formula	case	functional	remark	result
Ge–Ge oxidation by H2SO5(aq) in the GeH(GeH3)2-GeH3 cluster model of Ge	extra explicit H2O: 3, etchant: 1 M and preassociated, oxidation: single-step	ωB97M-V/SMD//B3LYP-D4	this method missed its lab check; probably too high, as this functional overestimates saddles with a long O-O bond	electronic energy of the transition state relative to the separated reactants (2 Ge-O bonds form, Ge-Ge breaks and O-O breaks) 93.4 kJ/mol
oxidation of the Si–H bond in the SiGe cluster model SiH2(GeH3)–H by H2SO5 in aqueous solution	extra explicit H2O: 3, etchant: 1 M and preassociated, oxidation: single-step	ωB97M-V/SMD//B3LYP-D4	this method missed its lab check; probably too high, as this functional overestimates saddles with a long O-O bond	electronic energy of the transition state relative to the separated reactants (Si-O forms, H-O forms, Si-H breaks, O-O breaks and 2 H transfers) 113.9 kJ/mol
hydrolytic cleavage of the tin–oxygen bond of the SnO2 model compound Sn(OH)3-OSn(OH)3 by H2O in an aqueous medium	hydrolysis pathway, in pure water, 6 extra water molecules treated explicitly	ωB97M-V/SMD//B3LYP-D4	this method missed its lab check; includes the metal's uptake of water; the metal may hold too few waters; forms with a further bridge, which can be much lower, were left out	electronic activation energy ΔE‡ for breaking the Sn–O bond, referenced to infinitely separated reactants -147.6 kJ mol⁻¹; ΔE_elec of the product complex vs. separated reactants -160.9 kJ mol⁻¹
aqueous-phase hydrolysis of the In-N linkage by H3O⁺ in the In(OH)2(H2O)-NHIn(OH)2(H2O) cluster representing InN	3 additional explicit water molecules, 1 M etchant, hydrolysis	ωB97M-V/SMD//B3LYP-D4	this method missed its lab check; includes the metal's uptake of water; the metal may hold too few waters; forms with a further bridge, which can be much lower, were left out	electronic energy of the transition state relative to the separated reactants (In-N breaks and H transfer) -72.0 kJ/mol